Relaxed structures from a DFT study of these cases:
- a 2-atom Mn cluster on monolayer 1T-HfS2
- a single Mn adatom on monolayer 1T-HfS2
- a 3-atom Mn cluster on monolayer 1T-HfS2
- a 4-atom Mn cluster on monolayer 1T-HfS2
- a 5-atom Mn cluster on monolayer 1T-HfS2
- a 6-atom Mn cluster on monolayer 1T-HfS2

They can include metastable forms and reference structures, such as a clean host or a free molecule. Learned potentials proposed many of the starting structures, and made any amorphous part.

A slab (Hf16Mn5S32, net moment 2.2 μB), relaxed in rev-vdW-DF2:
53
Lattice="14.5171 0 0 7.2586 12.5722 0 0 0 21.3752" pbc="T T F"
S 5.444 5.181 1.895
S 7.293 8.386 1.937
S 18.112 8.386 1.937
S 3.636 2.085 2.01
S 7.252 2.085 2.01
S 10.877 2.131 1.978
S 14.528 2.131 1.978
S 9.074 5.221 1.962
S 12.703 5.214 1.956
S 16.331 5.221 1.962
S 10.899 8.377 1.978
S 14.506 8.377 1.978
S 9.089 11.524 1.993
S 12.702 11.528 2.02
S 16.316 11.524 1.993
S 19.961 11.53 1.981
Hf 5.444 9.41 3.342
Hf 10.868 0.083 3.363
Hf 14.536 0.083 3.363
Hf 3.675 6.262 3.367
Hf 7.213 6.262 3.367
Hf 10.906 6.256 3.391
Hf 14.498 6.256 3.391
Hf 9.09 9.415 3.389
Hf 16.315 9.415 3.389
Hf 3.64 0.012 3.474
Hf 7.248 0.012 3.473
Hf 1.851 3.169 3.454
Hf 5.444 3.159 3.461
Hf 9.037 3.168 3.453
Hf 12.702 3.155 3.49
Hf 12.703 9.427 3.465
S 5.444 7.372 4.796
S 1.794 1.044 4.897
S 9.094 1.044 4.897
S 12.702 1.019 4.881
S 5.444 1.062 4.94
S 10.889 4.202 4.902
S 14.516 4.202 4.902
S 9.123 7.28 4.922
S 12.703 7.305 4.872
S 16.283 7.28 4.922
S 10.874 10.455 4.902
S 14.531 10.455 4.902
S 3.59 4.191 4.971
S 7.298 4.191 4.971
S 7.32 10.52 4.951
S 18.085 10.521 4.951
Mn 5.444 5.332 5.583
Mn 7.336 8.299 5.929
Mn 18.068 8.3 5.929
Mn 19.961 9.854 6.189
Mn 5.443 7.315 7.332

A slab (Hf16Mn6S32, net moment 2.1 μB), relaxed in r2SCAN+rVV10:
54
Lattice="14.534 0 0 7.267 12.5868 0 0 0 21.4" pbc="T T F"
S 9.018 5.172 1.92
S 12.688 5.199 1.901
S 16.445 5.218 1.947
S 7.158 8.38 1.929
S 10.91 8.38 1.85
S 14.597 8.44 1.899
S 3.689 2.138 2.016
S 14.554 2.12 2.021
S 5.427 5.217 2.023
S 9.091 11.588 1.971
S 12.756 11.613 1.972
S 7.286 2.102 2.077
S 10.865 2.068 2.059
S 18.138 8.375 2.079
S 16.358 11.547 2.085
S 19.983 11.533 2.105
Hf 14.572 6.255 3.153
Hf 9.04 9.392 3.155
Hf 12.731 9.477 3.236
Hf 10.792 6.224 3.311
Hf 3.668 0.08 3.409
Hf 12.676 3.137 3.399
Hf 7.28 6.256 3.415
Hf 7.281 0.042 3.524
Hf 10.898 0.014 3.541
Hf 14.54 0.061 3.453
Hf 1.888 3.141 3.457
Hf 5.523 3.174 3.527
Hf 9.082 3.186 3.535
Hf 3.686 6.255 3.505
Hf 19.925 9.398 3.481
Hf 16.324 9.47 3.509
S 12.714 7.308 4.696
S 14.543 4.254 4.844
S 9.071 7.451 4.791
S 10.885 10.459 4.834
S 1.84 1.051 4.897
S 12.751 1.076 4.929
S 5.485 7.325 4.93
S 16.24 7.271 4.912
S 14.428 10.426 4.9
S 7.333 10.464 4.903
S 5.429 1.025 4.951
S 9.084 1.066 4.987
S 3.618 4.196 4.958
S 7.243 4.222 5.033
S 11.005 4.206 4.994
S 18.151 10.461 4.958
Mn 9.123 5.346 5.747
Mn 14.415 6.262 6.311
Mn 9.04 9.536 6.341
Mn 11.62 8.699 6.359
Mn 11.657 5.985 6.609
Mn 9.447 7.234 7.587

A slab (Hf16Mn6S32, net moment 6 μB), relaxed in r2SCAN+rVV10:
54
Lattice="14.534 0 0 7.267 12.5868 0 0 0 21.4" pbc="T T F"
S 3.645 2.262 1.931
S 10.908 8.258 1.891
S 7.156 8.37 1.949
S 9.028 11.579 1.862
S 12.788 11.587 1.852
S 10.903 2.027 1.996
S 7.265 2.128 2.007
S 14.549 2.117 1.994
S 9.06 5.236 1.995
S 12.748 5.239 1.995
S 16.387 5.29 2.049
S 14.653 8.38 1.954
S 5.427 5.287 2.063
S 18.17 8.386 2.129
S 16.35 11.5 2.108
S 19.992 11.501 2.104
Hf 9.05 9.416 3.112
Hf 12.728 9.441 3.103
Hf 3.627 0.14 3.182
Hf 7.267 0.074 3.435
Hf 14.53 0.061 3.437
Hf 12.671 3.137 3.398
Hf 9.129 3.155 3.426
Hf 14.532 6.273 3.44
Hf 5.479 3.207 3.475
Hf 16.334 3.192 3.451
Hf 10.89 6.13 3.48
Hf 7.278 6.274 3.473
Hf 5.441 9.407 3.545
Hf 18.166 12.576 3.523
Hf 3.638 6.286 3.574
Hf 16.36 9.411 3.556
S 10.903 10.573 4.584
S 1.887 1.027 4.812
S 5.369 1.02 4.812
S 9.038 1.035 4.926
S 12.748 1.041 4.918
S 9.087 7.478 4.876
S 12.709 7.454 4.876
S 7.424 10.455 4.915
S 14.369 10.456 4.91
S 10.911 3.971 4.999
S 3.624 4.165 4.953
S 7.259 4.18 4.987
S 14.529 4.185 4.963
S 5.493 7.33 4.993
S 16.292 7.323 4.98
S 18.165 10.476 4.988
Mn 9.127 5.307 5.811
Mn 12.659 5.305 5.838
Mn 12.382 9.546 6.153
Mn 9.42 9.572 6.179
Mn 10.889 7.249 6.725
Mn 10.879 4.525 7.624

A slab (Hf16Mn6S32, net moment 8 μB), relaxed in r2SCAN+rVV10:
54
Lattice="14.534 0 0 7.267 12.5868 0 0 0 21.4" pbc="T T F"
S 10.958 2.052 1.93
S 9.077 5.25 1.864
S 7.21 8.388 1.897
S 10.963 8.392 1.851
S 9.083 11.642 1.927
S 7.225 2.11 1.994
S 14.583 2.113 2.037
S 3.606 2.15 2.043
S 5.385 5.227 2.029
S 12.814 5.24 1.982
S 14.587 8.367 2.031
S 12.702 11.565 1.98
S 16.364 5.253 2.105
S 18.157 8.364 2.075
S 16.361 11.526 2.054
S 20.038 11.531 2.057
Hf 9.083 9.483 3.11
Hf 9.126 3.127 3.272
Hf 10.923 6.231 3.258
Hf 7.237 6.266 3.29
Hf 12.742 9.443 3.346
Hf 3.611 0.048 3.445
Hf 12.71 3.13 3.411
Hf 14.504 12.583 3.415
Hf 18.203 12.576 3.444
Hf 14.53 0.065 3.492
Hf 5.397 3.126 3.464
Hf 14.536 6.279 3.526
Hf 16.337 9.442 3.521
Hf 19.948 9.412 3.468
Hf 16.324 3.172 3.555
Hf 18.141 6.291 3.566
S 9.106 7.389 4.699
S 10.84 10.447 4.809
S 5.443 1.04 4.91
S 9.078 1.039 4.882
S 12.698 1.064 4.928
S 7.332 4.228 4.932
S 10.849 4.185 4.859
S 5.536 7.319 4.91
S 12.612 7.418 4.934
S 7.366 10.43 4.885
S 14.474 10.491 4.89
S 18.187 10.482 4.93
S 1.823 1.017 4.955
S 3.657 4.182 4.988
S 14.505 4.164 5.039
S 16.32 7.344 4.995
Mn 12.685 5.268 6.011
Mn 9.087 2.967 6.28
Mn 9.135 9.399 6.295
Mn 8.658 5.725 6.442
Mn 10.839 7.271 6.753
Mn 10.658 4.561 7.705

A slab (Hf16Mn6S32, net moment 2 μB), relaxed in r2SCAN+rVV10:
54
Lattice="14.534 0 0 7.267 12.5868 0 0 0 21.4" pbc="T T F"
S 10.943 8.354 1.907
S 9.034 11.531 1.923
S 3.644 2.121 1.962
S 7.289 2.099 2.009
S 10.903 2.108 2.05
S 14.534 2.124 2.011
S 9.102 5.244 2.022
S 12.697 5.249 2.029
S 5.463 5.259 1.994
S 16.371 5.261 1.979
S 7.254 8.39 1.98
S 14.537 8.401 2.001
S 18.192 8.372 1.976
S 12.77 11.524 1.971
S 19.976 11.516 2.02
S 16.362 11.562 2.011
Hf 10.878 12.548 3.233
Hf 9.158 9.372 3.311
Hf 7.26 0.006 3.44
Hf 14.487 0.03 3.363
Hf 5.467 3.181 3.396
Hf 16.355 3.2 3.414
Hf 7.291 6.295 3.417
Hf 14.543 6.281 3.394
Hf 5.427 9.394 3.429
Hf 12.681 9.392 3.438
Hf 16.387 9.414 3.367
Hf 10.877 0.007 3.479
Hf 9.075 3.169 3.468
Hf 12.694 3.19 3.494
Hf 3.645 6.277 3.481
Hf 10.885 6.349 3.491
S 10.861 10.553 4.844
S 9.056 1.04 4.921
S 12.733 1.031 4.889
S 1.795 1.054 4.868
S 5.365 1.087 4.916
S 3.627 4.187 4.894
S 7.239 4.194 4.895
S 10.884 4.215 4.935
S 14.557 4.202 4.889
S 5.446 7.343 4.897
S 16.347 7.346 4.874
S 7.295 10.5 4.898
S 18.172 10.463 4.875
S 12.788 7.255 5.004
S 8.975 7.354 4.968
S 14.634 10.453 4.953
Mn 10.851 8.332 5.802
Mn 13.058 11.739 6.133
Mn 3.318 0.001 6.322
Mn 13.186 9.173 6.348
Mn 8.844 9.793 6.586
Mn 11.178 10.386 7.719

A slab (Hf16Mn6S32, net moment 3.3 μB), relaxed in r2SCAN+rVV10:
54
Lattice="14.534 0 0 7.267 12.5868 0 0 0 21.4" pbc="T T F"
S 5.354 5.19 1.896
S 9.152 5.223 1.901
S 7.282 8.461 1.901
S 7.251 2.13 2.013
S 10.947 2.09 2.029
S 12.766 5.176 1.961
S 10.918 8.401 1.952
S 14.572 8.368 1.965
S 18.187 8.361 2.014
S 9.048 11.615 1.96
S 12.716 11.583 1.965
S 16.377 11.552 2
S 20.001 11.582 2.029
S 3.539 2.105 2.058
S 14.514 2.087 2.112
S 16.31 5.16 2.059
Hf 7.216 6.264 3.07
Hf 12.735 9.45 3.308
Hf 7.279 0.003 3.423
Hf 5.367 3.098 3.428
Hf 9.131 3.141 3.369
Hf 18.084 6.245 3.429
Hf 11.027 6.26 3.359
Hf 14.518 6.285 3.447
Hf 16.36 9.449 3.424
Hf 20.003 9.483 3.369
Hf 9.118 9.566 3.357
Hf 10.885 12.578 3.446
Hf 10.904 0.002 3.489
Hf 14.53 0.003 3.548
Hf 12.717 3.142 3.548
Hf 16.279 3.106 3.574
S 9.037 7.316 4.708
S 7.251 4.284 4.81
S 5.52 7.284 4.81
S 14.547 10.497 4.84
S 5.452 1.053 4.89
S 9.063 1.074 4.875
S 3.661 4.211 4.93
S 16.356 7.342 4.891
S 12.806 7.487 4.941
S 11.07 10.494 4.94
S 18.179 10.459 4.875
S 12.696 1.037 4.995
S 10.756 4.191 4.981
S 7.192 10.366 4.981
S 1.832 1.021 5.058
S 14.517 4.224 5.058
Mn 12.563 5.364 5.643
Mn 9.111 11.345 5.642
Mn 10.954 8.424 6.079
Mn 7.204 6.256 6.214
Mn 9.913 6.1 6.815
Mn 8.419 8.682 6.808

A slab (Hf16Mn6S32, net moment 1.1 μB), relaxed in r2SCAN+rVV10:
54
Lattice="14.534 0 0 7.267 12.5868 0 0 0 21.4" pbc="T T F"
S 10.915 8.334 1.912
S 9.01 11.513 1.906
S 12.757 11.506 1.92
S 3.641 2.121 1.976
S 7.282 2.126 1.981
S 14.529 2.119 2.032
S 9.101 5.246 2.03
S 5.451 5.278 2
S 16.358 5.268 2.016
S 7.245 8.384 1.976
S 14.537 8.387 2
S 18.193 8.357 1.98
S 16.384 11.541 1.978
S 19.973 11.518 2.021
S 10.906 2.106 2.059
S 12.694 5.248 2.058
Hf 10.87 12.507 3.208
Hf 7.29 0.017 3.3
Hf 14.502 0.013 3.369
Hf 5.463 3.234 3.382
Hf 16.36 3.199 3.419
Hf 7.313 6.322 3.445
Hf 14.516 6.305 3.429
Hf 5.441 9.394 3.433
Hf 9.145 9.359 3.35
Hf 12.656 9.385 3.417
Hf 16.404 9.394 3.364
Hf 10.901 0.006 3.49
Hf 9.092 3.185 3.479
Hf 12.698 3.19 3.508
Hf 3.647 6.295 3.507
Hf 10.874 6.356 3.515
S 10.864 10.562 4.825
S 1.811 1.031 4.867
S 5.423 1.047 4.87
S 9.028 1.025 4.885
S 12.738 1.03 4.899
S 3.645 4.177 4.9
S 7.239 4.188 4.897
S 14.566 4.199 4.903
S 5.448 7.353 4.918
S 16.345 7.369 4.894
S 7.281 10.495 4.906
S 14.616 10.514 4.9
S 18.165 10.46 4.877
S 10.886 4.208 4.953
S 8.983 7.334 4.99
S 12.773 7.292 5.035
Mn 10.82 8.411 5.741
Mn 3.464 0.007 6.218
Mn 13.142 9.275 6.283
Mn 13.292 11.895 6.391
Mn 8.889 9.935 6.603
Mn 11.218 10.445 7.717

A slab (Hf16Mn6S32, net moment 1.5 μB), relaxed in r2SCAN+rVV10:
54
Lattice="14.534 0 0 7.267 12.5868 0 0 0 21.4" pbc="T T F"
S 3.61 2.073 1.943
S 5.461 5.28 1.948
S 16.326 5.259 1.937
S 7.262 2.101 1.991
S 10.902 2.071 1.987
S 14.536 2.088 1.986
S 9.092 5.241 2.001
S 12.724 5.261 2.008
S 7.27 8.403 2.015
S 10.901 8.392 2.04
S 14.524 8.377 2.007
S 18.177 8.392 1.986
S 9.076 11.527 2.015
S 12.725 11.531 1.999
S 16.375 11.55 1.987
S 19.967 11.547 1.985
Hf 5.384 3.186 3.326
Hf 9.119 3.118 3.398
Hf 12.713 3.155 3.376
Hf 16.344 3.19 3.383
Hf 7.291 6.296 3.372
Hf 18.123 6.274 3.387
Hf 16.344 9.441 3.376
Hf 19.974 9.482 3.406
Hf 10.913 12.569 3.371
Hf 14.573 12.569 3.397
Hf 21.76 12.573 3.405
Hf 10.929 6.294 3.475
Hf 14.574 6.271 3.466
Hf 9.095 9.437 3.496
Hf 12.735 9.417 3.474
Hf 18.171 12.585 3.502
S 1.831 1.019 4.945
S 5.48 1.052 4.9
S 9.075 1.055 4.889
S 12.733 1.057 4.896
S 3.631 4.189 4.852
S 7.276 4.17 4.901
S 10.892 4.169 4.873
S 5.478 7.342 4.949
S 9.067 7.319 4.899
S 12.733 7.334 4.924
S 7.244 10.502 4.891
S 10.914 10.519 4.897
S 14.553 10.51 4.873
S 18.168 10.472 4.897
S 14.438 4.147 4.974
S 16.346 7.452 4.975
Mn 16.225 5.322 5.869
Mn 3.846 2.084 6.243
Mn 5.557 5.067 6.232
Mn 15.857 2.818 6.426
Mn 18.204 6.899 6.446
Mn 3.432 4.312 7.633

A slab (Hf16Mn6S32, net moment 2 μB), relaxed in PBEsol:
54
Lattice="14.3895 0 0 7.1948 12.4617 0 0 0 21.1873" pbc="T T F"
S 10.824 8.326 1.839
S 5.304 5.139 1.863
S 9.07 5.151 1.875
S 12.646 5.161 1.871
S 7.197 8.396 1.876
S 8.994 11.487 1.871
S 3.54 2.059 1.979
S 7.19 2.081 1.988
S 10.829 2.059 1.988
S 14.384 2.074 2.009
S 16.144 5.152 1.979
S 14.397 8.303 1.983
S 17.988 8.302 1.988
S 12.591 11.432 1.983
S 16.2 11.43 2.011
S 19.789 11.464 1.989
Hf 7.168 6.216 3.026
Hf 9.028 3.09 3.345
Hf 10.916 6.268 3.298
Hf 9.088 9.436 3.298
Hf 19.782 9.389 3.346
Hf 5.312 3.061 3.38
Hf 14.344 6.223 3.436
Hf 17.898 6.185 3.38
Hf 12.572 9.335 3.387
Hf 16.161 9.346 3.433
Hf 10.762 12.426 3.436
Hf 14.376 12.438 3.433
Hf 0.046 0.003 3.456
Hf 10.811 0.011 3.477
Hf 16.141 3.088 3.461
Hf 12.616 3.155 3.456
S 8.966 7.254 4.739
S 7.178 4.204 4.801
S 5.432 7.23 4.802
S 5.384 1.052 4.877
S 8.981 1.068 4.87
S 12.612 1.051 4.916
S 3.632 4.174 4.87
S 10.7 4.151 4.924
S 16.194 7.252 4.877
S 7.146 10.307 4.925
S 14.384 10.382 4.887
S 18.006 10.36 4.871
S 1.803 1.086 4.962
S 14.433 4.134 4.962
S 12.616 7.3 4.96
S 10.832 10.391 4.96
Mn 12.566 5.198 5.435
Mn 10.756 8.287 5.405
Mn 8.986 11.398 5.435
Mn 7.295 6.288 5.727
Mn 10.441 6.137 6.276
Mn 8.737 9.09 6.279

A slab (Hf16Mn6S32, net moment 2 μB), relaxed in rev-vdW-DF2:
54
Lattice="14.5171 0 0 7.2586 12.5722 0 0 0 21.3752" pbc="T T F"
S 9.161 5.17 1.833
S 7.239 8.483 1.813
S 5.329 5.163 1.872
S 12.78 5.167 1.929
S 10.917 8.4 1.871
S 9.053 11.626 1.917
S 7.232 2.108 2.024
S 10.942 2.076 2.036
S 14.55 8.372 1.979
S 18.148 8.352 2.009
S 16.348 11.54 2.033
S 12.697 11.557 2.001
S 19.963 11.594 2.021
S 3.55 2.084 2.067
S 14.507 2.099 2.112
S 16.293 5.163 2.057
Hf 7.236 6.272 2.957
Hf 9.109 3.128 3.35
Hf 11.029 6.309 3.337
Hf 9.138 9.549 3.321
Hf 19.975 9.476 3.332
Hf 18.065 6.237 3.437
Hf 12.682 9.411 3.359
Hf 0.025 0.003 3.544
Hf 10.898 0.01 3.525
Hf 5.361 3.091 3.451
Hf 14.47 6.296 3.455
Hf 16.322 9.436 3.454
Hf 10.853 12.521 3.492
Hf 14.508 12.549 3.465
Hf 16.276 3.094 3.577
Hf 12.711 3.182 3.563
S 9.004 7.3 4.53
S 7.257 4.326 4.799
S 5.559 7.276 4.789
S 5.439 1.054 4.929
S 9.051 1.091 4.903
S 3.67 4.217 4.949
S 16.346 7.328 4.911
S 7.195 10.351 4.938
S 18.177 10.437 4.893
S 14.512 10.466 4.896
S 12.7 1.045 5.005
S 10.733 4.199 4.972
S 12.792 7.425 4.965
S 10.985 10.445 4.976
S 1.82 1.041 5.071
S 14.527 4.211 5.068
Mn 10.796 8.259 5.55
Mn 9.063 11.385 5.521
Mn 12.576 5.287 5.555
Mn 7.418 6.389 6.069
Mn 10.15 6.192 6.597
Mn 8.697 8.88 6.589

A slab (Hf16Mn6S32, net moment 4 μB), relaxed in PBEsol:
54
Lattice="14.3895 0 0 7.1948 12.4617 0 0 0 21.1873" pbc="T T F"
S 10.833 8.259 1.8
S 12.658 11.427 1.843
S 3.612 2.123 1.918
S 7.197 8.284 1.938
S 14.406 8.281 1.944
S 18.012 8.268 1.948
S 8.953 11.431 1.868
S 7.181 2.06 2.019
S 10.777 2.078 2.006
S 14.38 2.114 1.959
S 5.409 5.199 1.998
S 8.979 5.173 1.986
S 12.587 5.194 1.987
S 16.199 5.226 1.971
S 16.168 11.429 1.992
S 19.761 11.402 1.97
Hf 9.089 9.32 3.245
Hf 10.831 12.422 3.209
Hf 14.362 0.032 3.297
Hf 16.212 9.325 3.338
Hf 5.398 3.133 3.41
Hf 16.191 3.15 3.369
Hf 7.24 6.245 3.438
Hf 14.396 6.235 3.4
Hf 10.773 6.288 3.381
Hf 5.388 9.312 3.383
Hf 12.558 9.34 3.354
Hf 14.326 12.414 3.445
Hf 10.758 0.002 3.457
Hf 8.971 3.107 3.457
Hf 12.547 3.148 3.46
Hf 3.628 6.218 3.473
S 1.745 1.046 4.832
S 12.611 1.021 4.842
S 7.233 10.398 4.838
S 18.013 10.353 4.845
S 10.786 10.477 4.791
S 8.967 1.02 4.898
S 3.574 4.141 4.881
S 7.182 4.159 4.895
S 10.777 4.191 4.884
S 14.405 4.152 4.854
S 5.399 7.29 4.887
S 8.956 7.302 4.892
S 16.185 7.276 4.864
S 5.292 1.095 4.952
S 12.572 7.189 4.957
S 14.544 10.33 4.962
Mn 10.755 8.453 5.425
Mn 12.702 11.407 5.533
Mn 10.577 12.445 6.01
Mn 12.93 9.139 6.06
Mn 9.01 10.049 6.322
Mn 11.282 10.315 7.294

A slab (Hf16Mn6S32, net moment 1.1 μB), relaxed in rev-vdW-DF2:
54
Lattice="14.5171 0 0 7.2586 12.5722 0 0 0 21.3752" pbc="T T F"
S 10.915 8.314 1.842
S 7.219 8.344 1.936
S 8.991 11.518 1.863
S 12.769 11.513 1.926
S 3.635 2.135 1.955
S 7.278 2.112 2.005
S 14.511 2.134 2.017
S 9.077 5.237 2.028
S 5.454 5.263 2.004
S 16.343 5.253 2.009
S 18.162 8.334 1.957
S 14.529 8.356 1.974
S 16.35 11.54 1.987
S 19.932 11.513 1.988
S 10.888 2.108 2.053
S 12.69 5.244 2.05
Hf 10.857 12.51 3.192
Hf 14.474 0.018 3.34
Hf 9.132 9.35 3.279
Hf 7.266 0.005 3.383
Hf 5.462 3.209 3.404
Hf 16.343 3.18 3.438
Hf 14.53 6.293 3.434
Hf 5.433 9.389 3.401
Hf 12.654 9.38 3.4
Hf 16.378 9.394 3.353
Hf 10.876 0.005 3.5
Hf 9.078 3.175 3.495
Hf 12.677 3.187 3.514
Hf 3.656 6.278 3.507
Hf 7.307 6.319 3.478
Hf 10.867 6.366 3.474
S 10.82 10.529 4.747
S 1.804 1.014 4.873
S 9.04 1.032 4.926
S 12.73 1.025 4.904
S 5.381 1.07 4.911
S 3.636 4.173 4.922
S 7.234 4.185 4.926
S 14.547 4.191 4.92
S 5.439 7.36 4.927
S 16.332 7.355 4.902
S 18.154 10.441 4.877
S 7.261 10.483 4.868
S 14.636 10.461 4.934
S 10.879 4.228 4.956
S 12.738 7.285 5.035
S 9 7.351 4.971
Mn 10.842 8.497 5.516
Mn 10.701 12.383 6.06
Mn 13.036 9.278 6.178
Mn 13.122 11.75 6.169
Mn 8.971 9.897 6.406
Mn 11.214 10.309 7.484
